First-principles data

Within r²SCAN, PdNiP in P-62m (on the lattice of PdNiAs) is found to have a lowest zone-center optical phonon frequency (negative if imaginary) of 53.12 cm-1.